Simulation summary

HSE run on (100) aluminum(III) oxide surface (Cmc2_1), 9.7 Å film finished: electron affinity = 5.81 eV [expt.: Al2O3 (phase not stated): electron affinity = 1 eV]
HSE12 run on (010) Cd3S2Se surface (Fdd2), 12.5 Å film finished: electron affinity = 4.07 eV
HSE run on Ba2MgO3 (C2/c), (001) surface, 6.2 Å film finished: electron affinity = 1.28 eV
GGA-PBEsol run on (001) TeSe surface (P2_12_12_1), 11.2 Å film finished: electron affinity = 4.04 eV
r²SCAN+rVV10 run on (100) germanium(IV) oxide surface (C2/m), 13.7 Å film finished: electron affinity = 5.74 eV
r²SCAN run on (100) rubidium copper trichloride surface (I4/mmm), 6.8 Å film finished: electron affinity = 5.95 eV
r²SCAN run on GaAl3As3Sb (P3m1), (11-20) surface, 6.1 Å film finished: electron affinity = 4.45 eV
GGA-PBEsol run on (010) MgLiCl2Br surface (P2_1/m), 9.4 Å film finished: electron affinity = 2.36 eV
HISS run on antifluorite Mg2Ge (Fm-3m), (110) surface, 6.7 Å film finished: electron affinity = 3.96 eV
LDA run on hexagonal K3Bi (P63/mmc), (0001) surface, 5.4 Å film finished: electron affinity = 1.34 eV
optB86b-vdW run on (101) Be2SrN2 surface (I4/mcm), 8.9 Å film finished: electron affinity = 2.33 eV
r²SCAN run on (100) Bi2Co2TaSc surface (Pmn2_1), 6.4 Å film finished: electron affinity = 4.04 eV
r²SCAN run on GeSi2 (I41/amd), (110) surface, 6.9 Å film, hydrogen-capped finished: electron affinity = 3.41 eV
HISS run on (001) CrThS3 surface (Pnma), 8.8 Å film (remark: not the ground state; doubtful) finished: electron affinity = 3.64 eV
GGA-PBEsol run on (010) HgCu2GeS3Se surface (Cm), 7.8 Å film finished: electron affinity = 4.46 eV
r²SCAN run on Sr2SbBr, film, in (001) orientation,, about 10 Å thick ({100} on the underlying cubic axes), with As for the outermost Sb finished: electron affinity = 2.11 eV
GGA-PBEsol run on (110) sodium aluminum tetrafluoride surface (Cmcm), 3.5 Å film finished: electron affinity = 2.13 eV
HSEsol run on (010) MnLiF4 surface (P2_1/c), 7.0 Å film finished: electron affinity = 5.13 eV
HSE run on (10-10) RhKRb2Cl6 surface (P-3m1), 12.1 Å film finished: electron affinity = 2.75 eV
LDA run on (100) Ag2MgGeO4 surface (I-4), 10.0 Å film finished: electron affinity = 5.68 eV
r²SCAN+D3(BJ) run on diindium trisulfide (Cmc2_1), two-dimensional structure, 2 layers finished: electron affinity = 4.88 eV
GGA-PBEsol run on CdZn4Te5 (I-4), (100) surface, 19.4 Å film finished: electron affinity = 4.10 eV
optB88-vdW run on Ti2ZrHfS8, point defect Sn_Ti in a sheet, 1 in 6 finished: electron affinity = 6.01 eV
r²SCAN+rVV10 run on (010) ZnBe2Te3 surface (Cc), 6.1 Å film finished: electron affinity = 3.82 eV
GGA-PBEsol run on (110) PbCO2Cl surface (C2/m), 12.4 Å film finished: electron affinity = 3.54 eV
HLE16 run on (010) AlIn2NP2 surface (Imm2), 9.8 Å film finished: electron affinity = 5.07 eV
LDA run on PtSe2Br2 (C2/m), two-dimensional structure, 2 layers finished: electron affinity = 5.37 eV
N12-SX run on (100) RaLi2GeSe4 surface (I-42m), 10.5 Å film finished: electron affinity = 3.47 eV
r²SCAN+rVV10 run on (100) CoAc4Cl5 surface (Immm), 4.0 Å film finished: electron affinity = 2.51 eV
r²SCAN+D3(BJ) run on Y2GeCl2 (P-3m1), two-dimensional structure, 1 layer finished: electron affinity = 4.05 eV
BEEF-vdW run on (001) AlGa2ScO6 surface (C2/c), 7.7 Å film finished: electron affinity = 4.23 eV
HSE run on BeCN2 (I-42d), (110) surface, 5.4 Å film finished: electron affinity = 1.23 eV